tetragonal NiF2(100)/cubic Si(110) heterointerface by r2SCAN+rVV10 with HSE06 band edges -> valence band step from Si to NiF2 -3.18 eV, conduction band step from Si to NiF2 1.69 eV
cubic BeSe(110)/cubic BaSnO3(110) heterointerface by r2SCAN+rVV10 with HSE06 band edges -> valence band step from BaSnO3 to BeSe 2.06 eV, conduction band step from BaSnO3 to BeSe 2.82 eV
rhombohedral Ni3Se2(01-12) on rhombohedral B(11-20) by r2SCAN+rVV10 -> closest atomic contact across the interface 1.98 Å, dipole potential step across the interface 0.681 eV
bct In(101) on cubic FeCo(110) by r2SCAN+rVV10 -> interfacial work of separation 2.49 J m-2, closest atomic contact across the interface 2.55 Å, contact potential Vc -0.986 eV
P6/mmm TaB2(10-11) on Pbca PdSe2(001) by r2SCAN+rVV10 -> closest atomic contact across the interface 2.02 Å, dipole potential step across the interface -0.358 eV
Hf(0001) on YOF(0001) (rhombohedral oxyfluoride structure) by r2SCAN+rVV10 (remark: this method failed a lab check: a work of adhesion's change between two substrates) -> interfacial work of separation 0.800 J m-2, adhesion energy Wad (capped at twice the metal's surface energy) 0.795 J m-2, wetting angle 129 °
CsCl-type HoRh(110) on cubic KBr(100) by r2SCAN+rVV10 (remark: this method failed a lab check: work of separation) -> interfacial work of separation 0.441 J m-2
tetragonal TiAl(110) on a cubic BaO(100) substrate by r2SCAN+rVV10 with HSE06 band edges (remark: this method failed a lab check: a barrier's change between two metals on one substrate) -> Ec − EF at the interface 0.0258 eV, EF − Ev at the interface 3.20 eV
Ru(0001)/TiO2-ended BaTiO3(001) interface by r2SCAN+rVV10 -> interlayer distance at the interface 2.02 Å
P4/mbm Mo3B2(201) on P42/nmc HfO2(100) by r2SCAN+rVV10 with HSE06 band edges (remark: this method failed a lab check: a barrier's change between two metals on one substrate) -> Ec − EF at the interface 1.81 eV, EF − Ev at the interface 4.50 eV
P4/nmm BiOI(001) on P4/nmm Bi2OS2(001) by r2SCAN+rVV10 with HSE06 band edges -> valence band step from Bi2OS2 to BiOI -1.54 eV, conduction band step from Bi2OS2 to BiOI -0.464 eV
tetragonal ZrH2(112) on a cubic SiGe(110) substrate by r2SCAN+rVV10 with HSE06 band edges (remark: this method failed a lab check: a barrier's change between two metals on one substrate) -> Ec − EF at the interface 1.02 eV, EF − Ev at the interface -0.0160 eV
hexagonal WC(10-11) on trigonal Ge2Sb2Te5(0001) by r2SCAN+rVV10 -> closest atomic contact across the interface 2.75 Å, dipole potential step across the interface 0.0133 eV
Pd(001)/SrHfO3(001) interface by r2SCAN+rVV10 -> interlayer distance at the interface 1.91 Å
cubic Fe4N(100) on B1 HoS(100) by r2SCAN+rVV10 -> interfacial work of separation 2.07 J m-2, closest atomic contact across the interface 2.24 Å, contact potential Vc 1.89 eV
cubic perovskite KMgH3(100) on cubic BaSnO3(100) by r2SCAN+rVV10 -> closest atomic contact across the interface 1.82 Å
rhombohedral NaYS2(0001) on cubic BaSnO3(100), lattice match 3 by r2SCAN+rVV10 -> interfacial work of separation 1.04 J m-2, closest atomic contact across the interface 2.25 Å, dipole potential step across the interface -1.78 eV
I4/mcm Co2B(110) on R3m Sb2TeSe2(0001) by r2SCAN+rVV10 (remark: this method failed a lab check: work of separation) -> interfacial work of separation 1.88 J m-2
Pd(111)/Ti-ended PbTiO3(100) interface by r2SCAN+rVV10 -> interlayer distance at the interface 2.19 Å
cubic C(110)/tetragonal BaTe2(112) heterointerface by r2SCAN+rVV10 with HSE06 band edges -> valence band step from BaTe2 to C -1.35 eV, conduction band step from BaTe2 to C 2.88 eV
Fe2P-type Pd2Si(11-21) on orthorhombic GdScO3(110) by r2SCAN+rVV10 (remark: this method failed a lab check: work of separation) -> interfacial work of separation 1.37 J m-2
Ca2Ga2S3Se2 (space group No. 164) by r2SCAN -> E_form -1.49 eV per atom
orthorhombic InS(100) on orthorhombic perovskite YScO3(100) by r2SCAN+rVV10 -> interfacial work of separation 0.592 J m-2, closest atomic contact across the interface 2.22 Å, dipole potential step across the interface 1.22 eV
face-centered cubic Pd(111) on 413 MAX phase AlTi4N3(0001) by r2SCAN+rVV10 -> interfacial work of separation 5.63 J m-2, closest atomic contact across the interface 2.40 Å, contact potential Vc 0.529 eV